First-principles data

* BeZn2Te3, slab model of the (100) surface, approximately 8 Å thick, {110} in cubic notation: DFT-LDA computed smallest direct gap 1.999 eV
* Sr3Pd3Ga2Sn (Amm2): r2SCAN meta-GGA mean distance from Sn to its 6 nearest neighbours 2.900 Å
* YRu4P2 (P4_2/mnm, #136), (001) surface plane, thickness t = 7.5 Å: DFT (PBEsol) work function 4.34 eV
* ZrGa2Al (I-4m2, #119), (100) surface plane, thickness t = 7.7 Å: HSE06 hybrid DFT work function 4.33 eV
* SbSeCl (R-3m), sheet, 1 layer: DFT-LDA mean electron effective mass 0.19 electron masses
* ordered ZnS0.6Se0.4 (Immm, #71): MACE-MPA-0 (machine-learned potential) volume 17.6 Å³ per atom
* Cd2SPo (I-42d, #122): PET-MAD-S 1.6 (machine-learned potential) elastic constant C44 19.12 GPa, Poisson's ratio (Hill average) 0.365, longitudinal speed of sound in a polycrystal 3.193 km/s, transverse speed of sound in a polycrystal 1.471 km/s, elastic Debye temperature 157.0 K
* scandium monoselenide (P-6m2, #187), (11-20) surface plane, thickness t = 16.3 Å: r²SCAN+rVV10 surface energy 1.03 J/m²
* IrCuAl6 (P4/mmm, #123), Co replacing Cu, site fraction 1/4: r2SCAN meta-GGA density of states within about 0.4 eV of the Fermi level 0.377 states/eV per atom
* LuHCl (R-3m, #166), ultrathin sheet, 3-layer slab: optPBE-vdW density of states within about 0.2 eV of the Fermi level 0.141 states/eV per atom
* Cu2ZnSiSe4 (I-42m): CAM-B3LYP computed widest gap near the Fermi level 4.284 eV, computed gap between filled and empty levels 4.284 eV [experimental value: Cu2ZnSiSe4 (wurtz-stannite, Pmn21): band gap 2.2 eV (300 K, indirect)]
* TiW4 (I4/m, #87), (110) surface plane, thickness t = 10.0 Å: r²SCAN+SOC work function 4.11 eV
* V4CrCo (P4/mmm): r2SCAN meta-GGA volume 12.3 Å³ per atom
* monoclinic gallium monotelluride, Ni replacing Ga (site 1 of 3), site fraction 1/18: rVV10 (remark: doubtful: the moment doesn't fit the electron count, so bands are partly filled on this k-mesh) net spin moment of the cell 0.750 μB, largest spin moment on one atom 0.487 μB
* Sb2SSeI2 (Pm, #6), ultrathin sheet, 2-layer slab: r²SCAN+D3(BJ) computed band gap 1.44 eV
* trinickel boride (I-4, #82), (110) surface plane, thickness t = 11.8 Å: SOGGA computed band gap 0.00 eV [experimental value: bulk Ni3B (Pnma): band gap 0 eV (a metal, no gap)]